Crystal & Space group & Case & Theory & Result \\
\hline
NiFe$_{5}$Mn & R3m & - & MACE-MPA-0 (machine-learned potential) & elastic tensor component C$_{44}$ 42.70 GPa; Poisson's ratio (Voigt–Reuss–Hill average) 0.307; longitudinal wave velocity of the polycrystalline aggregate 4.712 km/s; transverse acoustic velocity v$_{T}$ in polycrystalline form 2.486 km/s; Debye temperature Θ$_{D}$ from the average sound velocity 368.1 K \\
ScLuC$_{3}$N$_{6}$ & Cm & - & TASK & energy at which optical absorption first reaches 10 per micrometre 4.086 eV; reflectivity R(λ = 589 nm) 14.24 %; refractive index at 589 nm 2.212; Im(ñ) at 589 nm 0.000; refractive index at 193 nm 2.047; Im(ñ) at 193 nm 1.023 \\
In2HfCl6 & P-3m1 & - & rev-vdW-DF2 & E$_{form}$ -1.61 eV per atom \\
Sc8Pt4Cu2ZnCd & P2/m & -0.8% biaxial strain in the (001) plane & DFT-r2SCAN & largest Pt–ligand distance in the first coordination shell 3.329 Å; (001) out-of-plane strain 0.755 % \\
Pd$_{6}$NbTa & P-6m2 & +1% biaxial strain in the (11-20) plane & DFT-r2SCAN & volume per atom 15.4 Å³/atom \\
C$_{2}$Cl$_{2}$FNS & P2$_{1}$2$_{1}$2$_{1}$ & +2.4% biaxial strain in the (001) plane & r2SCAN+D3(BJ) & E$_{strain}$ 0.822 meV per atom; half-trace of the in-plane stress tensor (compression negative) 0.265 GPa \\
Tl$_{3}$ZnAsSe$_{4}$ & P1 & +1% biaxial strain in the (001) plane, other dimensions held & HSEsol & calculated direct band gap 0.687 eV \\
gold(II) sulfate & I-4 & - & MACE-MPA-0 (machine-learned potential) & lowest Γ-point phonon frequency excluding acoustic modes (imaginary reported as negative) 56.39 1/cm \\